First-principles data

Fe₆CoNi₅Pt₂ in Amm2 by r2SCAN (remark: doubtful: the cell and its end members may not have kept one structure) -> mixing energy relative to Fe₃Co₃Pt and Fe₃Ni₃Pt in the I4mm structure 4.271 meV per atom